Calculated properties

We ran r2SCAN+rVV10 on Rb3TeBr (R3c) and found that its density is 3.06 g/cm³, its energy above the lowest-energy combination of other phases is 94 meV atom⁻¹ and its cohesive energy of the solid is 2.71 eV per atom.